MnP-type FeP by DFT (r2SCAN) -> nearest neighbours (Fe–P) 2.22 Å
orthorhombic ZnNi<sub>4</sub>O<sub>5</sub> in Immm by r²SCAN+U -> nearest neighbours (Ni–O) 2.09 Å, nearest neighbours (Zn–O) 2.10 Å
tetragonal CeCdAsO in P4/nmm by DFT (r2SCAN) -> nearest neighbours (Ce–O) 2.39 Å, nearest neighbours (Cd–As) 2.76 Å
TiGeF6 in Fm-3m by r²SCAN+U -> nearest neighbours (Ti–F) 1.88 Å, nearest neighbours (Ge–F) 2.22 Å
RbLuS2 in R-3m by r²SCAN+rVV10 -> nearest neighbours (Lu–S) 2.70 Å, nearest neighbours (Rb–S) 3.28 Å
monoclinic La<sub>2</sub>SiO<sub>5</sub> in C2/c by DFT (r2SCAN) -> nearest neighbours (Si–O) 1.62 Å, nearest neighbours (La–O) 2.38 Å
orthorhombic CaZn<sub>2</sub>WN<sub>4</sub> in Pmn2<sub>1</sub> by DFT (r2SCAN) -> nearest neighbours (W–N) 1.86 Å, nearest neighbours (Zn–N) 2.03 Å, nearest neighbours (Ca–N) 2.31 Å
thiospinel ZnCo<sub>2</sub>S<sub>4</sub> by DFT (r2SCAN) -> nearest neighbours (Co–S) 2.26 Å, nearest neighbours (Zn–S) 2.32 Å
tetragonal Sr<sub>2</sub>NiN<sub>2</sub> in I4/mmm by DFT (r2SCAN) -> nearest neighbours (Ni–N) 1.74 Å, nearest neighbours (Sr–N) 2.63 Å
triclinic Er<sub>2</sub>CuGe<sub>4</sub>O<sub>12</sub> in P-1 by DFT (r2SCAN) -> nearest neighbours (Ge–O) 1.73 Å, nearest neighbours (Cu–O) 1.95 Å, nearest neighbours (Er–O) 2.22 Å
monoclinic SrCoTeO<sub>6</sub> in C2 by r²SCAN+U -> nearest neighbours (Co–O) 1.84 Å, nearest neighbours (Te–O) 1.92 Å, nearest neighbours (Sr–O) 2.52 Å
NiRhP in P4/nmm by DFT (r2SCAN) -> nearest neighbours (Rh–P) 2.24 Å, nearest neighbours (Ni–P) 2.26 Å
trigonal SrZrTeO<sub>6</sub> in P-31c by DFT (r2SCAN) -> nearest neighbours (Te–O) 1.93 Å, nearest neighbours (Zr–O) 2.11 Å, nearest neighbours (Sr–O) 2.56 Å
orthorhombic ordered Ba<sub>0.75</sub>Sr<sub>0.25</sub>O in Cmmm by DFT (r2SCAN) -> nearest neighbours (Sr–O) 2.66 Å, nearest neighbours (Ba–O) 2.73 Å
rhombohedral Zn<sub>3</sub>GaB<sub>6</sub>PO<sub>12</sub> in R3m by DFT (r2SCAN) -> nearest neighbours (B–O) 1.46 Å, nearest neighbours (Ga–O) 1.91 Å, nearest neighbours (Zn–O) 1.98 Å, nearest neighbours (Zn–P) 2.23 Å
orthorhombic CuCN<sub>2</sub> in Cmcm by r²SCAN+rVV10 -> nearest neighbours (C–N) 1.23 Å, nearest neighbours (Cu–N) 2.00 Å